Computed values

BSc₆Te₅ (C2/m) | HSE06 hybrid DFT | maximum absolute local magnetic moment on Sc (atomic-sphere integration): 0.22 Bohr magnetons | maximum absolute local magnetic moment on B (atomic-sphere integration): 0.13 Bohr magnetons
B₄CuLu₂O₁₀ (P2₁/c) | HSE06 hybrid DFT | computed band-gap energy: 3.88 eV
Y-Ir-In compound Y₃Ir₈In (R3m) | r2SCAN meta-GGA | reflectance at 450 nm: 62 % | reflectance at 550 nm: 67 % | reflectance at 633 nm: 70 % | reflectance at 650 nm: 70 %
Y4AlTe3 (Cmmm) | r²SCAN+rVV10 | aluminum electric field gradient (Vzz): 1.21 ×10²¹ V/m² | (Vxx − Vyy)/Vzz at the Al site: 0.21 | abs(CQ) for Al: 4.29 MHz | highest pure quadrupole resonance frequency of aluminum: 1.28 MHz
γ-Ag₂O₄W (Fd3̄m) | r2SCAN meta-GGA | silver electric field gradient (Vzz): 4.68 ×10²¹ V/m² | (Vxx − Vyy)/Vzz at the Ag site: 0.00 | tungsten electric field gradient (Vzz): 0.00 ×10²¹ V/m² | oxygen electric field gradient (Vzz): 2.45 ×10²¹ V/m² | (Vxx − Vyy)/Vzz at the O site: 0.00 | abs(CQ) for O: 1.51 MHz
Tl3La2NdTe6 (C2/m) | r²SCAN+rVV10 | electron DOS mass mde: 2.0 m₀ | conduction-band effective DOS at 300 K: 7.3e+19 per cm³ | energy separation to the next conduction band: 0.11 eV | effective mass of holes: 0.27 m₀ | density-of-states mass md* for holes: 0.26 m₀ | hole effective density of states (Nv) at 300 K: 3.4e+18 per cm³
KNiAsO4 (R-3) | r²SCAN+U | bulk-to-shear modulus ratio: 2.21 | vl: 5.39 km/s | transverse elastic wave velocity vt: 2.86 km/s | average elastic wave velocity vm: 3.20 km/s | θD: 389 K | κph,min: 1.0 W/(m K)
Co-Pd-Pt compound CoPd₉Pt₂ (P4/mmm) | r2SCAN meta-GGA | average Co Bader charge: 0.61 e | average Pd Bader charge: -0.02 e | average Pt Bader charge: -0.23 e
Y-Cu-Bi compound Y₄Cu₃Bi₈ (P4̄m2) | r²SCAN+rVV10 | ħω_p: 4.48 eV | rms band velocity at the Fermi level: 7.53 ×10⁵ m/s | ρλ: 21.5 ×10⁻¹⁶ Ω m² | plasma frequency along the direction where it is lowest: 1.84 eV | highest plasma frequency ωp in any direction: 5.32 eV | best-axis ρλ: 15.7 ×10⁻¹⁶ Ω m²
Y-Mg-Rh compound YMg₅Rh (Cmcm) | r2SCAN meta-GGA | average Y Bader charge: 1.50 e | average Mg Bader charge: 0.55 e | average Rh Bader charge: -4.23 e
ErSi (Cmcm) | r2SCAN meta-GGA | ħω_p: 4.02 eV | rms band velocity at the Fermi level: 5.37 ×10⁵ m/s | ρλ: 16.9 ×10⁻¹⁶ Ω m² | plasma frequency along the direction where it is lowest: 2.26 eV | highest plasma frequency ωp in any direction: 5.87 eV | best-axis ρλ: 7.87 ×10⁻¹⁶ Ω m²
CrGeMnO₆ (P4₂nm) | r²SCAN+U | electron DOS mass mde: 19 m₀ | conduction-band effective DOS at 300 K: 2.1e+21 per cm³ | energy difference from the first conduction band to the next with the same spin: 0.00 eV | effective mass of holes: 7.8 m₀ | density-of-states mass md* for holes: 5.2 m₀ | hole effective density of states (Nv) at 300 K: 3e+20 per cm³
V-Fe-Co compound VFe₂Co (P4/mmm) | r2SCAN meta-GGA | magnetic moment per atom: 1.27 Bohr magnetons per atom
Nd2HfS5 (Pnma) | r2SCAN meta-GGA | hole effective mass along [001]: 0.46 m₀ | mh* along b: 0.69 m₀ | effective mass of holes in the a direction: 1.1 m₀
CuLi₂Mg₂PdSn₂ (P4̄m2) | r2SCAN meta-GGA | Re(ε) at 633 nm: 17 | imaginary part of the dielectric function at 633 nm: 6.1
Sr2MgReN4 (P21/m) | r2SCAN meta-GGA | volume: 15.2 Å3/atom